First-principles data

r2SCAN gives a Ru_Pt[0] center (site 3 of 3) in Ti-Ru-Pt compound Ti₂RuPt₅ in Pbam, #55 (32 atoms/cell) a DOS within ~0.4 eV of EF of 0.519 states/eV per atom.

PBEsol gives a V_Co[0] center (site 1 of 13) in Co-Pd compound Co₁₃Pd in Cm, #8 (42 atoms/cell) a DOS within ~0.4 eV of EF of 0.992 states/eV per atom, a near-EF spin polarization of -55.58 %, a total spin magnetic moment of the cell of 62.92 Bohr magnetons and a largest atomic spin magnetic moment of 1.768 Bohr magnetons.

LDA gives Ge₃Te₄ in C2/m, #12 a DOS within ~0.4 eV of EF of 0.474 states/eV per atom.

r2SCAN gives a V_Au[0] center (site 2 of 2) in Au-Ag compound Au₂Ag in Pnma, #62 (24 atoms/cell) a DOS within ~0.4 eV of EF of 0.253 states/eV per atom.

PBEsol gives a V_In[0] center in bismuth indium nickel oxide (BiInNi₂O₆) in R3, #146 (40 atoms/cell) a DOS within ~0.4 eV of EF of 0.490 states/eV per atom, a near-EF spin polarization of 0.64 %, a total spin magnetic moment of the cell of 2.061 Bohr magnetons and a largest atomic spin magnetic moment of 0.260 Bohr magnetons.

r2SCAN+SOC predicts that barium zirconium phosphide (BaZrP₂) in R3̄m, #166 (remark: doubtful: the average over energy may be far from the value at the Fermi level itself, and can even change the other way) has a DOS within ~0.4 eV of EF of 0.164 states/eV per atom.

HSE12 predicts that a neutral S-on-Se antisite (site 8 of 9) in Ti2Sn3SSe9 in P1 (30-atom cell) has a DOS within ~0.4 eV of EF of 0.124 states/eV per atom.

vdW-DF-C09 gives an Au_In[0] center in Au-In compound Au₃In₄ in I4̄3d, #220 (28 atoms/cell) (remark: doubtful) a DOS within ~0.4 eV of EF of 0.295 states/eV per atom.